Task: estimate the PBE+D3(BJ) result for Al2GaInP4 (Cm) (remark: doubtful: it includes the strain energy of another functional's geometry).
Answer: formation energy from the elements -0.43 eV atom⁻¹

Task: estimate the DFT (PBEsol) result for CuCrTiSe4 (Ima2).
Answer: formation energy from the elements -0.70 eV atom⁻¹

Q: What does DFT (PBEsol) give for ZnHgS2 (Cm) (remark: doubtful: it includes the strain energy of another functional's geometry)?
A: The formation energy from the elements is -0.46 eV atom⁻¹.

Q: What does DFT (PBEsol) give for Zr3Si3N8 (R-3m)?
A: The formation energy from the elements is -1.10 eV atom⁻¹.

Q: What does optB88-vdW give for Na2Sr2CS (P-6) (remark: doubtful: it includes the strain energy of another functional's geometry)?
A: The formation energy from the elements is -0.38 eV atom⁻¹.

Task: estimate the PBE+U result for TiMnNaO4 (Pnma).
Answer: formation energy from the elements -2.65 eV atom⁻¹

Task: estimate the PET-OMAD-S (machine-learned potential) result for InBAsSb (R3m).
Answer: formation energy from the elements 0.22 eV atom⁻¹

Q: What does AM05 give for NbTaCs2O6 (P4/mmm)?
A: The formation energy from the elements is -2.29 eV atom⁻¹.

Task: estimate the DFT (r2SCAN) result for SnIn2Li (Fm-3m).
Answer: formation energy from the elements -0.05 eV atom⁻¹

Task: estimate the PET-OMAD-S+D3(BJ) (machine-learned potential) result for Al2In5PAs6 (Imm2).
Answer: formation energy from the elements -0.19 eV atom⁻¹

Q: What does PW91 give for SnNbSr2O6 (P4/m) (remark: doubtful: it includes the strain energy of another functional's geometry)?
A: The formation energy from the elements is -2.59 eV atom⁻¹.

Task: estimate the r²SCAN+rVV10 result for Li2SbNbO6 (R-3).
Answer: formation energy from the elements -2.34 eV atom⁻¹

Q: What does PBEsol+D3(BJ) give for SbAl2PAs2 (Imm2) (remark: doubtful: it includes the strain energy of another functional's geometry)?
A: The formation energy from the elements is 0.00 eV atom⁻¹.

Task: estimate the PBE+D3(BJ) result for Sn2SSe3 (P3m1).
Answer: formation energy from the elements -0.40 eV atom⁻¹

Task: estimate the WC result for Nb3TaP4 (Cc) (Cc ordered phase, 38% dissimilar pairs) (remark: doubtful: it includes the strain energy of another functional's geometry).
Answer: formation energy from the elements -1.08 eV atom⁻¹

Task: estimate the DFT (r2SCAN) result for Al3B5N8 (P3m1) (remark: doubtful: it includes the strain energy of another functional's geometry).
Answer: formation energy from the elements -0.61 eV atom⁻¹

Task: estimate the MACE-MPA-0 (machine-learned potential) result for Al3Ga4N4Sb3 (Cm) (remark: doubtful: it relaxed to a cell whose proportions differ from the given one's by over 8%).
Answer: formation energy from the elements -0.28 eV atom⁻¹

Task: estimate the PET-OMat-S (machine-learned potential) result for In2AsSb (C222).
Answer: formation energy from the elements 0.02 eV atom⁻¹

Task: estimate the vdW-DF-cx result for A15 RhNb3 (remark: doubtful: it includes the strain energy of another functional's geometry).
Answer: formation energy from the elements -0.26 eV atom⁻¹

Q: What does DFT (LDA) give for PbCdSSe (Cm) (remark: doubtful: it includes the strain energy of another functional's geometry)?
A: The formation energy from the elements is -0.43 eV atom⁻¹.

Q: What does DFT (LDA) give for monoclinic AlGaO3?
A: The formation energy from the elements is -2.71 eV atom⁻¹.

Task: estimate the DFT (PBEsol) result for HfZrN2 (Pmmn).
Answer: formation energy from the elements -1.89 eV atom⁻¹

Task: estimate the rev-vdW-DF2 result for Ga2SeS (P-3m1) (P-3m1 ordered phase, 17% dissimilar pairs) (remark: doubtful: it includes the strain energy of another functional's geometry).
Answer: formation energy from the elements -0.65 eV atom⁻¹

Task: estimate the PET-OMat-S (machine-learned potential) result for Ag2CoPb (Fm-3m) (remark: not the ground state).
Answer: formation energy from the elements 0.48 eV atom⁻¹

Q: What does DFT (PBE) give for iron monosilicide (FeSi) (P63/mmc) (initialized in the wurtzite phase) (remark: doubtful: it includes the strain energy of another functional's geometry)?
A: The formation energy from the elements is 0.28 eV atom⁻¹.
Experiment gives FeSi (FeSi type, P213) a formation enthalpy of -19.2 kcal/mol.

Q: What does PET-OMAD-S (machine-learned potential) give for Sn2CGe (R3m)?
A: The formation energy from the elements is 0.62 eV atom⁻¹.

Task: estimate the DFT (PBEsol) result for TeMoO6 (Pmm2) (remark: doubtful: it includes the strain energy of another functional's geometry).
Answer: formation energy from the elements -1.36 eV atom⁻¹

Q: What does DFT (PBE) give for Ga6Ni7Sc4 (Im-3m)?
A: The formation energy from the elements is -0.59 eV atom⁻¹.

Q: What does DFT (PBEsol) give for WTiTe8 (P422)?
A: The formation energy from the elements is -0.22 eV atom⁻¹.

Task: estimate the DFT (PBE) result for Zn3MgO4 (I-42m) (remark: doubtful: it includes the strain energy of another functional's geometry).
Answer: formation energy from the elements -1.71 eV atom⁻¹

Task: estimate the DFT (PBEsol) result for InCoMnNb (F-43m).
Answer: formation energy from the elements 0.00 eV atom⁻¹

Q: What does DFT (PBE) give for SnSi3Ge4 (P3m1)?
A: The formation energy from the elements is 0.09 eV atom⁻¹.